Calculated properties

| Compound | Symmetry | Method | Magnetisation [T] | Spin polarisation at Fermi level [%] |
|---|---|---|---|---|
| EuI₄O₁₂Pd | P1 | r2SCAN meta-GGA | 0.28 | 100 |
| Al₂BaIrZn | P4/mmm | r2SCAN meta-GGA | 0.048 | -19 |